monoclinic ZrO2 (P21/c), Rh on Zr's site, charge +2, spin 3/2, about C1 symmetry
functional: DD-PBE0 on HSE06 geometries
remark: a lower, rearranged state exists
combined contribution of all oxygen atoms to the net spin magnetisation: 1.91 electrons
combined contribution of all rhodium atoms to the net spin magnetisation: 1.12 electrons
combined contribution of all zirconium atoms to the net spin magnetisation: -0.03 electrons

cassiterite (SnO2), Rh_Sn, charge +1, spin 1, about D2h symmetry
functional: HSE06
combined contribution of all oxygen atoms to the net spin magnetisation: 0.84 electrons
combined contribution of all rhodium atoms to the net spin magnetisation: 1.17 electrons
combined contribution of all tin atoms to the net spin magnetisation: -0.01 electrons

cubic Y2O3 (Ia-3), Zn_Y, charge 0, spin 1/2, on the Y site with 6 O at a mean 2.28 Å, about C1 symmetry
functional: DD-PBE0 on HSE06 geometries
remark: a lower, rearranged state exists
combined contribution of all oxygen atoms to the net spin magnetisation: 1.03 electrons
combined contribution of all yttrium atoms to the net spin magnetisation: -0.03 electrons
combined contribution of all zinc atoms to the net spin magnetisation: 0.00 electrons

rutile TiO2 (P4_2/mnm), Pt_Ti, charge -1, spin 1/2, about D2h symmetry
functional: DD-PBE0 on HSE06 geometries
combined contribution of all oxygen atoms to the net spin magnetisation: 0.11 electrons
combined contribution of all platinum atoms to the net spin magnetisation: 0.40 electrons
combined contribution of all titanium atoms to the net spin magnetisation: 0.49 electrons